First-principles data

| Crystal | Symmetry | System | Functional | Result |
|---|---|---|---|---|
| tetragonal Cu4TlRbCs2Ge4Se12 | P4cc, #103 | temperature: 300 | Boltzmann equation in PET-MAD, on a structure that the potential relaxed and DFT didn't | Tr(κ_L)/3 at 300 K (BTE, ML interatomic potential) 0.37 W/m-K; largest eigenvalue of the κ_l tensor at 300 K (MLIP + BTE) 0.64 W/m-K; lattice contribution to the thermal conductivity at 300 K, minimized over direction (Boltzmann equation, ML interatomic potential) 0.23 W/m-K; κ_L,max/κ_L,min at 300 K (MLIP, BTE) 2.76; average isotopically pure lattice thermal conductivity at 300 K (BTE, machine-learning potential) 0.37 W/m-K; average phonon broadening relative to mode frequency at 300 K from the BTE with a machine-learning force field 5.81 % |
| triclinic copper indium selenide (CuIn7Se10) | P1, #1 | temperature: 300 | Boltzmann equation in PET-MAD, on a structure that the potential relaxed and DFT didn't | Tr(κ_L)/3 at 300 K (BTE, ML interatomic potential) 1.20 W/m-K; largest eigenvalue of the κ_l tensor at 300 K (MLIP + BTE) 1.44 W/m-K; lattice contribution to the thermal conductivity at 300 K, minimized over direction (Boltzmann equation, ML interatomic potential) 0.96 W/m-K; κ_L,max/κ_L,min at 300 K (MLIP, BTE) 1.50; average isotopically pure lattice thermal conductivity at 300 K (BTE, machine-learning potential) 1.20 W/m-K; average phonon broadening relative to mode frequency at 300 K from the BTE with a machine-learning force field 2.17 % |
| tetragonal BeGeB22As24 | P-42m, #111 | temperature: 300 | Boltzmann equation in PET-MAD, on a structure that the potential relaxed and DFT didn't | Tr(κ_L)/3 at 300 K (BTE, ML interatomic potential) 238.85 W/m-K; average isotopically pure lattice thermal conductivity at 300 K (BTE, machine-learning potential) 261.35 W/m-K; average phonon broadening relative to mode frequency at 300 K from the BTE with a machine-learning force field 0.05 %; off-diagonal fraction κ_OD/κ_L at 300 K (phonon Boltzmann transport, MLFF) 0.45 %; MLIP-BTE ratio of four-phonon to total scattering for heat-conducting modes at T = 300 K 19.1 %; Λ_50 at 300 K (phonon BTE, MLIP) 424.2 nm |
| Ba3LaAlGeO8 | Pc | temperature: 300 | Boltzmann equation in PET-MAD, on a structure that the potential relaxed and DFT didn't | Tr(κ_L)/3 at 300 K (BTE, ML interatomic potential) 1.25 W/m-K; largest eigenvalue of the κ_l tensor at 300 K (MLIP + BTE) 1.39 W/m-K; lattice contribution to the thermal conductivity at 300 K, minimized over direction (Boltzmann equation, ML interatomic potential) 1.02 W/m-K; κ_L,max/κ_L,min at 300 K (MLIP, BTE) 1.37; average isotopically pure lattice thermal conductivity at 300 K (BTE, machine-learning potential) 1.25 W/m-K; average phonon broadening relative to mode frequency at 300 K from the BTE with a machine-learning force field 3.64 % |
| La2Sn2O7 | Fd-3m | temperature: 300 | Boltzmann equation in PET-MAD, on a structure that the potential relaxed and DFT didn't | Tr(κ_L)/3 at 300 K (BTE, ML interatomic potential) 5.97 W/m-K; largest eigenvalue of the κ_l tensor at 300 K (MLIP + BTE) 5.97 W/m-K; lattice contribution to the thermal conductivity at 300 K, minimized over direction (Boltzmann equation, ML interatomic potential) 5.97 W/m-K; κ_L,max/κ_L,min at 300 K (MLIP, BTE) 1.00; average isotopically pure lattice thermal conductivity at 300 K (BTE, machine-learning potential) 5.99 W/m-K; average phonon broadening relative to mode frequency at 300 K from the BTE with a machine-learning force field 2.19 % |
| LuMoO3 | R3c | temperature: 300 | Boltzmann equation in PET-OMat, on a structure that the potential relaxed and DFT didn't | Tr(κ_L)/3 at 300 K (BTE, ML interatomic potential) 17.56 W/m-K; largest eigenvalue of the κ_l tensor at 300 K (MLIP + BTE) 18.25 W/m-K; lattice contribution to the thermal conductivity at 300 K, minimized over direction (Boltzmann equation, ML interatomic potential) 17.21 W/m-K; κ_L,max/κ_L,min at 300 K (MLIP, BTE) 1.06; average isotopically pure lattice thermal conductivity at 300 K (BTE, machine-learning potential) 17.80 W/m-K; average phonon broadening relative to mode frequency at 300 K from the BTE with a machine-learning force field 1.40 % |
| rhombohedral Re3CrBaLi3B8P16 | R3m, #160 | temperature: 300 | Boltzmann equation in PET-MAD, on a structure that the potential relaxed and DFT didn't | Tr(κ_L)/3 at 300 K (BTE, ML interatomic potential) 1.43 W/m-K; largest eigenvalue of the κ_l tensor at 300 K (MLIP + BTE) 1.92 W/m-K; lattice contribution to the thermal conductivity at 300 K, minimized over direction (Boltzmann equation, ML interatomic potential) 0.45 W/m-K; κ_L,max/κ_L,min at 300 K (MLIP, BTE) 4.30; average isotopically pure lattice thermal conductivity at 300 K (BTE, machine-learning potential) 1.50 W/m-K; average phonon broadening relative to mode frequency at 300 K from the BTE with a machine-learning force field 5.15 % |
| monoclinic magnesium manganese fluoride (Mg2Mn3F10) | C2/m, #12 | temperature: 300 | Boltzmann equation in PET-OMat, on a structure that the potential relaxed and DFT didn't | Tr(κ_L)/3 at 300 K (BTE, ML interatomic potential) 5.70 W/m-K; largest eigenvalue of the κ_l tensor at 300 K (MLIP + BTE) 8.51 W/m-K; lattice contribution to the thermal conductivity at 300 K, minimized over direction (Boltzmann equation, ML interatomic potential) 3.81 W/m-K; κ_L,max/κ_L,min at 300 K (MLIP, BTE) 2.23; average isotopically pure lattice thermal conductivity at 300 K (BTE, machine-learning potential) 5.71 W/m-K; average phonon broadening relative to mode frequency at 300 K from the BTE with a machine-learning force field 2.52 % |
| hexagonal calcium gallium nitride (Ca6GaN5) | P63/mcm, #193 | temperature: 300 | Boltzmann equation in PET-MAD, on a structure that the potential relaxed and DFT didn't | Tr(κ_L)/3 at 300 K (BTE, ML interatomic potential) 3.37 W/m-K; largest eigenvalue of the κ_l tensor at 300 K (MLIP + BTE) 3.47 W/m-K; lattice contribution to the thermal conductivity at 300 K, minimized over direction (Boltzmann equation, ML interatomic potential) 3.32 W/m-K; κ_L,max/κ_L,min at 300 K (MLIP, BTE) 1.05; average isotopically pure lattice thermal conductivity at 300 K (BTE, machine-learning potential) 3.43 W/m-K; average phonon broadening relative to mode frequency at 300 K from the BTE with a machine-learning force field 3.31 % |
| BaCu2O2 | I41/amd | temperature: 300 | Boltzmann equation in PET-MAD, on a structure that the potential relaxed and DFT didn't | Tr(κ_L)/3 at 300 K (BTE, ML interatomic potential) 2.47 W/m-K; largest eigenvalue of the κ_l tensor at 300 K (MLIP + BTE) 2.76 W/m-K; lattice contribution to the thermal conductivity at 300 K, minimized over direction (Boltzmann equation, ML interatomic potential) 1.88 W/m-K; κ_L,max/κ_L,min at 300 K (MLIP, BTE) 1.47; average isotopically pure lattice thermal conductivity at 300 K (BTE, machine-learning potential) 2.48 W/m-K; average phonon broadening relative to mode frequency at 300 K from the BTE with a machine-learning force field 4.68 % |
| CuPd4O5 | C2/c | temperature: 300 | Boltzmann equation in PET-MAD, on a structure that the potential relaxed and DFT didn't | Tr(κ_L)/3 at 300 K (BTE, ML interatomic potential) 32.68 W/m-K; largest eigenvalue of the κ_l tensor at 300 K (MLIP + BTE) 36.33 W/m-K; lattice contribution to the thermal conductivity at 300 K, minimized over direction (Boltzmann equation, ML interatomic potential) 29.84 W/m-K; κ_L,max/κ_L,min at 300 K (MLIP, BTE) 1.22; average isotopically pure lattice thermal conductivity at 300 K (BTE, machine-learning potential) 34.50 W/m-K; average phonon broadening relative to mode frequency at 300 K from the BTE with a machine-learning force field 0.60 % |
| cubic magnesium telluride (MgTe) | F-43m, #216 | temperature: 300 | Boltzmann equation in PET-MAD, on a structure that the potential relaxed and DFT didn't | Tr(κ_L)/3 at 300 K (BTE, ML interatomic potential) 16.80 W/m-K; largest eigenvalue of the κ_l tensor at 300 K (MLIP + BTE) 16.80 W/m-K; lattice contribution to the thermal conductivity at 300 K, minimized over direction (Boltzmann equation, ML interatomic potential) 16.80 W/m-K; κ_L,max/κ_L,min at 300 K (MLIP, BTE) 1.00; average isotopically pure lattice thermal conductivity at 300 K (BTE, machine-learning potential) 17.61 W/m-K; average phonon broadening relative to mode frequency at 300 K from the BTE with a machine-learning force field 0.87 % |
| tetragonal YOF | I-4, #82 | temperature: 300 | Boltzmann equation in PET-MAD, on a structure that the potential relaxed and DFT didn't | Tr(κ_L)/3 at 300 K (BTE, ML interatomic potential) 1.61 W/m-K; largest eigenvalue of the κ_l tensor at 300 K (MLIP + BTE) 1.77 W/m-K; lattice contribution to the thermal conductivity at 300 K, minimized over direction (Boltzmann equation, ML interatomic potential) 1.29 W/m-K; κ_L,max/κ_L,min at 300 K (MLIP, BTE) 1.37; average isotopically pure lattice thermal conductivity at 300 K (BTE, machine-learning potential) 1.61 W/m-K; average phonon broadening relative to mode frequency at 300 K from the BTE with a machine-learning force field 4.36 % |
| trigonal CoFeWTiMgAs3 | P3m1, #156 | temperature: 300 | Boltzmann equation in PET-MAD, on a structure that the potential relaxed and DFT didn't | Tr(κ_L)/3 at 300 K (BTE, ML interatomic potential) 7.37 W/m-K; largest eigenvalue of the κ_l tensor at 300 K (MLIP + BTE) 9.53 W/m-K; lattice contribution to the thermal conductivity at 300 K, minimized over direction (Boltzmann equation, ML interatomic potential) 3.05 W/m-K; κ_L,max/κ_L,min at 300 K (MLIP, BTE) 3.12; average isotopically pure lattice thermal conductivity at 300 K (BTE, machine-learning potential) 7.43 W/m-K; average phonon broadening relative to mode frequency at 300 K from the BTE with a machine-learning force field 0.88 % |
| cubic lead copper oxide (PbCu6O8) | Fm-3m, #225 | temperature: 300, grain: 50 | Boltzmann equation in PET-OMat, on a structure that the potential relaxed and DFT didn't | Tr(κ_L)/3 at 300 K (BTE, ML interatomic potential) 10.82 W/m-K; largest eigenvalue of the κ_l tensor at 300 K (MLIP + BTE) 10.82 W/m-K; lattice contribution to the thermal conductivity at 300 K, minimized over direction (Boltzmann equation, ML interatomic potential) 10.82 W/m-K; κ_L,max/κ_L,min at 300 K (MLIP, BTE) 1.00; average isotopically pure lattice thermal conductivity at 300 K (BTE, machine-learning potential) 11.12 W/m-K; average phonon broadening relative to mode frequency at 300 K from the BTE with a machine-learning force field 1.58 % |
| tetragonal cadmium indium tin phosphide (CdIn2SnP4) | I-4, #82 | temperature: 300 | Boltzmann equation in PET-MAD, on a structure that the potential relaxed and DFT didn't | Tr(κ_L)/3 at 300 K (BTE, ML interatomic potential) 25.93 W/m-K; largest eigenvalue of the κ_l tensor at 300 K (MLIP + BTE) 26.39 W/m-K; lattice contribution to the thermal conductivity at 300 K, minimized over direction (Boltzmann equation, ML interatomic potential) 25.00 W/m-K; κ_L,max/κ_L,min at 300 K (MLIP, BTE) 1.06; average isotopically pure lattice thermal conductivity at 300 K (BTE, machine-learning potential) 27.05 W/m-K; average phonon broadening relative to mode frequency at 300 K from the BTE with a machine-learning force field 0.38 % |
| orthorhombic Be3PoTe2 | Imm2, #44 | temperature: 300 | Boltzmann equation in PET-MAD, on a structure that the potential relaxed and DFT didn't | Tr(κ_L)/3 at 300 K (BTE, ML interatomic potential) 34.55 W/m-K; largest eigenvalue of the κ_l tensor at 300 K (MLIP + BTE) 40.90 W/m-K; lattice contribution to the thermal conductivity at 300 K, minimized over direction (Boltzmann equation, ML interatomic potential) 30.93 W/m-K; κ_L,max/κ_L,min at 300 K (MLIP, BTE) 1.32; average isotopically pure lattice thermal conductivity at 300 K (BTE, machine-learning potential) 42.24 W/m-K; average phonon broadening relative to mode frequency at 300 K from the BTE with a machine-learning force field 0.40 % |
| CaMgBeSb2 | P3m1 | temperature: 300, grain: 50 | Boltzmann equation in PET-MAD, on a structure that the potential relaxed and DFT didn't | Tr(κ_L)/3 at 300 K (BTE, ML interatomic potential) 3.21 W/m-K; largest eigenvalue of the κ_l tensor at 300 K (MLIP + BTE) 3.35 W/m-K; lattice contribution to the thermal conductivity at 300 K, minimized over direction (Boltzmann equation, ML interatomic potential) 2.94 W/m-K; κ_L,max/κ_L,min at 300 K (MLIP, BTE) 1.14; average isotopically pure lattice thermal conductivity at 300 K (BTE, machine-learning potential) 3.24 W/m-K; average phonon broadening relative to mode frequency at 300 K from the BTE with a machine-learning force field 3.21 % |
| InGaTe5 | P-42c | temperature: 300 | Boltzmann equation in PET-MAD, on a structure that the potential relaxed and DFT didn't | Tr(κ_L)/3 at 300 K (BTE, ML interatomic potential) 1.37 W/m-K; largest eigenvalue of the κ_l tensor at 300 K (MLIP + BTE) 2.04 W/m-K; lattice contribution to the thermal conductivity at 300 K, minimized over direction (Boltzmann equation, ML interatomic potential) 1.04 W/m-K; κ_L,max/κ_L,min at 300 K (MLIP, BTE) 1.97; average isotopically pure lattice thermal conductivity at 300 K (BTE, machine-learning potential) 1.39 W/m-K; average phonon broadening relative to mode frequency at 300 K from the BTE with a machine-learning force field 1.91 % |
| trigonal MgLaIO6 | P312, #149 | temperature: 300 | Boltzmann equation in PET-MAD, on a structure that the potential relaxed and DFT didn't | Tr(κ_L)/3 at 300 K (BTE, ML interatomic potential) 7.23 W/m-K; largest eigenvalue of the κ_l tensor at 300 K (MLIP + BTE) 7.52 W/m-K; lattice contribution to the thermal conductivity at 300 K, minimized over direction (Boltzmann equation, ML interatomic potential) 6.63 W/m-K; κ_L,max/κ_L,min at 300 K (MLIP, BTE) 1.13; average isotopically pure lattice thermal conductivity at 300 K (BTE, machine-learning potential) 7.25 W/m-K; average phonon broadening relative to mode frequency at 300 K from the BTE with a machine-learning force field 1.31 % |
| monoclinic Al3SbTe3 | Pm, #6 | temperature: 300 | Boltzmann equation in PET-MAD, on a structure that the potential relaxed and DFT didn't | Tr(κ_L)/3 at 300 K (BTE, ML interatomic potential) 6.55 W/m-K; largest eigenvalue of the κ_l tensor at 300 K (MLIP + BTE) 9.72 W/m-K; lattice contribution to the thermal conductivity at 300 K, minimized over direction (Boltzmann equation, ML interatomic potential) 4.50 W/m-K; κ_L,max/κ_L,min at 300 K (MLIP, BTE) 2.16; average isotopically pure lattice thermal conductivity at 300 K (BTE, machine-learning potential) 6.90 W/m-K; average phonon broadening relative to mode frequency at 300 K from the BTE with a machine-learning force field 0.60 % |
| monoclinic Sn3Zn4Cd4Rb4As12 | C2/c, #15 | temperature: 300 | Boltzmann equation in PET-MAD, on a structure that the potential relaxed and DFT didn't | Tr(κ_L)/3 at 300 K (BTE, ML interatomic potential) 0.77 W/m-K; largest eigenvalue of the κ_l tensor at 300 K (MLIP + BTE) 0.85 W/m-K; lattice contribution to the thermal conductivity at 300 K, minimized over direction (Boltzmann equation, ML interatomic potential) 0.71 W/m-K; κ_L,max/κ_L,min at 300 K (MLIP, BTE) 1.19; average isotopically pure lattice thermal conductivity at 300 K (BTE, machine-learning potential) 0.77 W/m-K; average phonon broadening relative to mode frequency at 300 K from the BTE with a machine-learning force field 2.74 % |
| tetragonal potassium gold aluminum telluride (KAuAl2Te4) | I41/acd, #142 | temperature: 300 | Boltzmann equation in PET-MAD, on a structure that the potential relaxed and DFT didn't | Tr(κ_L)/3 at 300 K (BTE, ML interatomic potential) 0.35 W/m-K; largest eigenvalue of the κ_l tensor at 300 K (MLIP + BTE) 0.42 W/m-K; lattice contribution to the thermal conductivity at 300 K, minimized over direction (Boltzmann equation, ML interatomic potential) 0.31 W/m-K; κ_L,max/κ_L,min at 300 K (MLIP, BTE) 1.36; average isotopically pure lattice thermal conductivity at 300 K (BTE, machine-learning potential) 0.35 W/m-K; average phonon broadening relative to mode frequency at 300 K from the BTE with a machine-learning force field 5.24 % |
| orthorhombic strontium copper oxide (SrCuO2) | Cmcm, #63 | temperature: 300 | Boltzmann equation in PET-OMat, on a structure that the potential relaxed and DFT didn't | Tr(κ_L)/3 at 300 K (BTE, ML interatomic potential) 4.82 W/m-K; largest eigenvalue of the κ_l tensor at 300 K (MLIP + BTE) 6.54 W/m-K; lattice contribution to the thermal conductivity at 300 K, minimized over direction (Boltzmann equation, ML interatomic potential) 3.03 W/m-K; κ_L,max/κ_L,min at 300 K (MLIP, BTE) 2.16; average isotopically pure lattice thermal conductivity at 300 K (BTE, machine-learning potential) 4.84 W/m-K; average phonon broadening relative to mode frequency at 300 K from the BTE with a machine-learning force field 3.55 % |